Computed values

adsorbed Si2Cl6 on a dried amorphous SiO2 surface having strained, exposed Si atoms and 1.4 free OH groups per nm², coverage 0.69 × 10¹⁴ cm⁻², molecular state
functional: r2SCAN+rVV10
remark: one small patch, and a learned potential made the glass; the surface is metastable, as it has a lower form; at best metastable, as a reacted form is lower in r2SCAN+rVV10
shortest nonbonded Cl···H distance between adsorbate Cl and surface H: 2.64 Å
maximum adsorption-induced Si–Si bond length change: 0.026 Å
largest adsorption-induced change in Si-Cl bond length: 0.018 Å

SiMe2Cl2 adsorbed on Si(100)-(2×1), with one H on each dimer atom, coverage 0.85 per nm², intact
functional: r2SCAN+rVV10
shortest nonbonded Cl···H distance between adsorbate Cl and surface H: 2.98 Å

SiCl4 on Ge(110) terminated by one H atom per surface Ge atom, coverage 0.74 × 10¹⁴ cm⁻², molecular state
functional: r2SCAN+rVV10
shortest nonbonded Cl···H distance between adsorbate Cl and surface H: 3.12 Å
largest adsorption-induced change in Si-Cl bond length: 0.002 Å